An O atom (bonded to 1 In, 1 Ga and 2 Zn; 2.98 Å from the defect) at an O vacancy holding one H (charge +1; as H on metal; the missing O was bonded to 1 In, 1 Ga and 1 Zn; nearest metals Zn at 1.9 Å, In at 2.2 Å, Zn at 2.7 Å, Ga at 2.9 Å and In at 3.2 Å) in amorphous InGaZnO4 of low density (5.24 g/cm³) was studied in HSE06 on r2SCAN geometries (remark: such values missed their lab check; a learned potential made the glass), where its NQCC C_Q for ¹⁷O equals -1.91 MHz.